Calculated properties

Na2LiMnH6 (Fm-3m); r²SCAN; formation energy from the elements -0.24 eV atom⁻¹
pyrochlore V2Lu2O7; r²SCAN; formation energy from the elements -3.21 eV atom⁻¹
bixbyite In2O3 (Ia-3); r2SCANh; formation energy from the elements -1.85 eV atom⁻¹ [experimental value: formation enthalpy -925.79 kJ/mol (cubic, 298.15 K)]
BaSn2AsN (P1); r²SCAN; formation energy from the elements -0.51 eV atom⁻¹
GaB (P-3), ISPIN = 1; r²SCAN; formation energy from the elements 0.31 eV atom⁻¹
CoSi2P3 (Imm2); GGA-PBEsol; formation energy from the elements -0.24 eV atom⁻¹
SrLaAl (Pnma); r²SCAN; formation energy from the elements -0.24 eV atom⁻¹
MnPd4Te (I4/mmm); r²SCAN; formation energy from the elements -0.31 eV atom⁻¹
AuW2P3 (P-6m2); r2SCAN+rVV10; formation energy from the elements -0.36 eV atom⁻¹
Ti5SiSb2H2 (I4/mcm); r²SCAN; formation energy from the elements -0.66 eV atom⁻¹
Th5CdTe4 (P4/mmm); r2SCAN+rVV10; formation energy from the elements -0.99 eV atom⁻¹
Ag6Sn (Cmmm), no spin; r²SCAN; formation energy from the elements 0.03 eV atom⁻¹
Hg3Pt (Cmmm); r²SCAN; formation energy from the elements -0.03 eV atom⁻¹
Ni3CuAl4 (P4/mmm); r²SCAN; formation energy from the elements -0.57 eV atom⁻¹
Al2Ni2ScSi (P6/mmm); r²SCAN; formation energy from the elements -0.67 eV atom⁻¹
Zn2PdNb (P4/mmm); r²SCAN; formation energy from the elements -0.35 eV atom⁻¹